DFT results

The reaction Al-O-H* + GaMe3 → Al-O-GaMe2* + CH4 (next cycle's ligand exchange; following O-H* + AlMe3 → O-AlMe2* + CH4 and then O-AlMe2* + H2O → O-AlMe(OH)* + CH4 and then O-AlMe(OH)* + H2O → O-Al(OH)2* + CH4; the grafted Al is bonded to one O and one OH of the surface) on α-cristobalite SiO2(101) with 4.9 single silanols per nm² (1.63 nm² cell) was studied in r2SCAN+rVV10 (remark: the reference surface relaxed to a lower form; the starting fragment isn't quite the equation's), where its ΔZPE (adsorbed reactants → transition state) equals -0.12 eV, its ZPE contribution to the barrier height measured from the separated reactants equals -0.05 eV, its zero-point vibrational energy (ZPVE) correction to the adsorption energy prior to reaction equals 0.07 eV and its change in zero-point energy from isolated reactants to isolated products equals 0.01 eV.
The etch step (*Ge)GeH2(OH) + HF(g) + H2O(g) → *GeH + GeH2F(OH)(g) + H2O(g) (HF breaking the last Ge-Ge back bond, with H2O as the proton's relay) on Ge(111), with one H on each top Ge atom (1.25 nm² cell) was studied in r2SCAN+rVV10, where its ZPE correction to E_a (adsorbed state → TS) equals -0.01 eV, its zero-point vibrational energy (ZPVE) contribution to the transition state energy relative to isolated reactants equals 0.16 eV, its ΔZPE for co-adsorption of both molecules prior to reaction equals 0.17 eV and its zero-point contribution to ΔE_rxn from separated reactants to separated products equals -0.01 eV.